First-principles data

With r2SCAN with the gap of HSE06, with independent particles, we obtain for HfSiO4 in I41/amd a highest principal long-wave refractive index of 1.90 and an energy of the single oscillator that stands for its dispersion of 12.2 eV. With r2SCAN with the gap of HSE06, with independent particles, we obtain for rhombohedral LaB3O6 in R3 a highest principal long-wave refractive index of 1.81 and an energy of the single oscillator that stands for its dispersion of 13.9 eV. Calculations on orthorhombic CuSiB6 in Cmce with r2SCAN+rVV10 with the gap of HSE06, with independent particles yield a highest principal long-wave refractive index of 3.32 and an energy of the single oscillator that stands for its dispersion of 4.8 eV. Calculations on trigonal ThS2 in P-3m1 with r2SCAN with the gap of HSE06, with independent particles yield a highest principal long-wave refractive index of 2.47 and an energy of the single oscillator that stands for its dispersion of 6.3 eV. With r2SCAN with the gap of HSE06, with independent particles, we obtain for AlSi4C4N in Pmc21 a highest principal long-wave refractive index of 2.45 and an energy of the single oscillator that stands for its dispersion of 8.4 eV. With r2SCAN+rVV10 with the gap of HSE06, with independent particles, we obtain for monoclinic CdBe2Te3 in Cc a highest principal long-wave refractive index of 2.68 and an energy of the single oscillator that stands for its dispersion of 5.5 eV. Calculations on orthorhombic NaGeB6 in Cmce (gap: G0W0) with r2SCAN with the gap of G₀W₀@r2SCAN, with independent particles yield a highest principal long-wave refractive index of 2.71 and an energy of the single oscillator that stands for its dispersion of 6.9 eV. Calculations on orthorhombic perovskite SrSnO3 in Pnma with r2SCAN with the gap of HSE06, with independent particles yield a highest principal long-wave refractive index of 1.93 and an energy of the single oscillator that stands for its dispersion of 9.5 eV.